| Formula | Symmetry | Theory | Result |
|---|---|---|---|
| AuPdCaGe2 | I-4m2 | DFT-r2SCAN | Pd 4d PDOS per atom integrated over occupied states 9.4; mean energy of the filled palladium 4d states measured from the Fermi level -3.25 eV; Au 5d PDOS per atom integrated over occupied states 9.6; mean energy of the filled gold 5d states measured from the Fermi level -5.34 eV; Ge 4s PDOS per atom integrated over occupied states 1.5; mean energy of the filled germanium 4s states measured from the Fermi level -9.02 eV |
| AgTiZr2O | P4/mmm | DFT-r2SCAN | Zr 4d PDOS per atom integrated over occupied states 3.1; mean energy of the filled zirconium 4d states measured from the Fermi level -1.95 eV; Ti 3d PDOS per atom integrated over occupied states 2.8; mean energy of the filled titanium 3d states measured from the Fermi level -1.49 eV; Ag 4d PDOS per atom integrated over occupied states 9.7; mean energy of the filled silver 4d states measured from the Fermi level -5.19 eV |
| NaInOSe | Pmc21 | DFT-r2SCAN | In 5s PDOS per atom integrated over occupied states 0.8; mean energy of the filled indium 5s states measured from the valence band edge -4.67 eV; In 5p PDOS per atom integrated over occupied states 1.2; mean energy of the filled indium 5p states measured from the valence band edge -3.37 eV; O 2p PDOS per atom integrated over occupied states 5.0; mean energy of the filled oxygen 2p states measured from the valence band edge -1.87 eV |
| TaPtZnO6 | P42nm | DFT-r2SCAN | Zn 3d PDOS per atom integrated over occupied states 9.9; mean energy of the filled zinc 3d states measured from the Fermi level -4.54 eV; Pt 5d PDOS per atom integrated over occupied states 7.3; mean energy of the filled platinum 5d states measured from the Fermi level -4.38 eV; Ta 5d PDOS per atom integrated over occupied states 2.3; mean energy of the filled tantalum 5d states measured from the Fermi level -4.33 eV |
| Al5Ba | P6/mmm | DFT-r2SCAN | Ba 5p PDOS per atom integrated over occupied states 5.9; mean energy of the filled barium 5p states measured from the Fermi level -13.57 eV; Al 3p PDOS per atom integrated over occupied states 2.3; mean energy of the filled aluminum 3p states measured from the Fermi level -3.41 eV |
| Au2SrGe2 | P4/nmm | DFT-r2SCAN | Au 5d PDOS per atom integrated over occupied states 9.6; mean energy of the filled gold 5d states measured from the Fermi level -5.09 eV; Ge 4s PDOS per atom integrated over occupied states 1.7; mean energy of the filled germanium 4s states measured from the Fermi level -8.46 eV; Ge 4p PDOS per atom integrated over occupied states 3.2; mean energy of the filled germanium 4p states measured from the Fermi level -3.21 eV |
| InRh4La2Sb3 | P-4m2 | DFT-r2SCAN | In 5s PDOS per atom integrated over occupied states 1.1; mean energy of the filled indium 5s states measured from the Fermi level -6.10 eV; In 5p PDOS per atom integrated over occupied states 2.0; mean energy of the filled indium 5p states measured from the Fermi level -3.13 eV; Sb 5s PDOS per atom integrated over occupied states 1.5; mean energy of the filled antimony 5s states measured from the Fermi level -10.25 eV |
| K2LiLuCl6 | Fm-3m | r²SCAN+rVV10 | K 3p PDOS per atom integrated over occupied states 6.0; mean energy of the filled potassium 3p states measured from the valence band edge -11.70 eV; Lu 5d PDOS per atom integrated over occupied states 1.8; Lu 4f PDOS per atom integrated over occupied states 14; mean energy of the filled lutetium 4f states measured from the valence band edge -2.50 eV; Cl 3p PDOS per atom integrated over occupied states 5.6 |